DFT results

Compound	Space group	Method	Valence-band separation E_v1 − E_v2 [eV]
MgIn2Te4	P-42m	r²SCAN+rVV10	0.00
sodium trifluoroberyllate	C2/c	r2SCAN	0.03